Calculated properties

Within r2SCAN, Sc2HfSi in I41 is found to have a heat of formation of -0.5 eV atom⁻¹.